LaCrOSe2 (C2/m), (010) surface, 7.7 Å film by r²SCAN (remark: doubtful: the gap is so narrow that the bands may be crossed or inverted) => calculated band gap 0.10 eV